Simulation summary

We ran GFN1-xTB (tight binding) on B3N2P [I-4m2] and found that its volume is 7.8 Å³ per atom. We ran optB86b-vdW on AsIrTe [Pmn2₁] ((100) in-plane biaxial strain of +2%) and found that its energy relative to the unstrained cell is 12.63 meV/atom and its mean in-plane stress, positive in tension is 4.749 GPa. We ran PBEsol on Bi₂CaS₄ [Cmcm] and found that its volume is 24.6 Å³ per atom. We ran HSE06 on Sb4BNAs4 [I-4] and found that its energy of formation is 0.29 eV per atom. When KSbZn [P6̄m2] is calculated with HSE06, the energy of formation is -0.47 eV per atom. When wurtzite cadmium(II) sulfide [P6₃mc] (shear strain of +2.25% between the [0001] and [11̄00] directions) is calculated with Stillinger-Weber (force field), the energy relative to the unstrained cell is 1.531 meV/atom and the shear stress is 0.884 GPa. When ordered AgBr₁.₅Cl₀.₅ [Pm] is calculated with rVV10, the energy of formation is -0.51 eV per atom. When ordered Ga₀.₅Al₀.₅N [P4/mmm] (at 3 GPa) is calculated with PBEsol (remark: without LO-TO splitting), the top optical phonon is 652 cm⁻¹. We ran PET-MAD-S 1.6 (machine-learned potential) on ordered Rb₀.₅Na₀.₅InSi [P4mm] and found that its shear modulus (Hill average) is 12.47 GPa, its Young's modulus (Hill average) is 31.59 GPa, its elastic constant C11 is 48.12 GPa, its elastic constant C12 is 22.56 GPa, its elastic constant C13 is 13.59 GPa and its elastic constant C33 is 24.08 GPa. When CsRb2TlCl4 [P2/m] is calculated with PET-OMat-S (machine-learned potential), the lowest optical phonon at the zone centre (negative if imaginary) is 16.68 cm⁻¹. We ran MACE-MPA-0 (machine-learned potential) on Ba2CaS3 [Immm] and found that its bulk modulus is 44 GPa. We ran WC on Al₃CoGe₂Sc₃ [P6̄2m] and found that its density of states within about 0.4 eV of the Fermi level is 0.366 states/eV per atom. When Ba₂CaLaSb₂ [P4̄m2] is calculated with PBEsol (remark: doubtful: the average over energy may be far from the value at the Fermi level itself, and can even change the other way), the density of states within about 0.2 eV of the Fermi level is 1.650 states/eV per atom. When Au₂Pd₃Zr [Cmmm] ((001) in-plane biaxial strain of +1%) is calculated with MACE-MPA-0 (machine-learned potential), the volume is 17.1 Å³ per atom. When Ag₂GeHgS₂Te₂ [Fmm2] is calculated with HISS, the volume is 27.5 Å³ per atom. When CoLaPdTi₂ [I4mm] is calculated with PBEsol, the lowest optical phonon at the zone centre (negative if imaginary) is 111.9 cm⁻¹. When Mo₂Se₂Te₄W [P6̄m2] is calculated with HSE06, the theoretical smallest direct gap is 0.946 eV. We ran SevenNet-0 (machine-learned potential) on SrInGeH [P3m1] and found that its bulk modulus is 28 GPa. When F₂LiMn₃S₄ [P3̄m1] (ε_[112̄0] = -1%, uniaxial) is calculated with LDA, the net moment is 1.18 μB per atom. When ordered In₀.₅Ga₀.₅S₀.₅Se₀.₅ [P3m1] ((0001) in-plane biaxial strain of +1.5%) is calculated with PET-OMAD-S+D3(BJ) (machine-learned potential), the volume is 23.8 Å³ per atom. We ran PBEsol on ordered Ba₀.₅Ca₀.₅AgAs₀.₇₅P₀.₂₅ [Cm] and found that its shear modulus (Hill average) is 34.32 GPa, its Young's modulus (Hill average) is 86.01 GPa, its highest zone-centre vibration of the computed cell is 261.2 cm⁻¹, its energy of mixing from BaCaAg2As2 and BaCaAg2P2 in the P-3m1 structure is 2.316 meV/atom, its Poisson's ratio (Hill average) is 0.253 and its longitudinal speed of sound in a polycrystal is 4.117 km/s. When HgMg₂N₂ [C2/m] is calculated with LDA, the mean electron mass is 0.26 electron masses. When O₆Pb₃W [C2/m] is calculated with HSEsol, the transverse speed of sound in a polycrystal is 1.704 km/s and the elastic Debye temperature is 230.7 K. When ordered In₀.₅Al₀.₅P₀.₅Sb₀.₅ [R3m] is calculated with PBEsol0, the theoretical smallest direct gap is 0.814 eV. When Ga₂In₂N₅Sb [R3m] is calculated with PBEsol, the volume is 14.2 Å³ per atom. When GeNiTi [P6̄2m] (cell parameters taken from TiPdGe) is calculated with r2SCAN, the density of states within about 0.2 eV of the Fermi level is 0.619 states/eV per atom. When La4SnSe3 [I4/mmm] (+0.8% uniaxial strain along [100]) is calculated with MACE-MPA-0 (machine-learned potential), the lowest optical phonon at the zone centre (negative if imaginary) is 61.56 cm⁻¹. When Ag₂Ge₂ScY [P3m1] is calculated with AM05, the energy of formation is -0.61 eV per atom. When CInLaTi₂ [P4/mmm] is calculated with WC (remark: doubtful: it includes the strain energy of another functional's geometry), the energy of formation is -0.20 eV per atom. When Mg₂Si₂Y [P4/mmm] is calculated with SCAN, the density of states within about 0.2 eV of the Fermi level is 0.316 states/eV per atom. When Sr3Ga2O6 [I4/mmm] is calculated with PBEsol, the energy of formation is -2.49 eV per atom. When AuHS [P1̄] is calculated with HSE06+D3(BJ), the lowest optical phonon at the zone centre (negative if imaginary) is -46.55 cm⁻¹.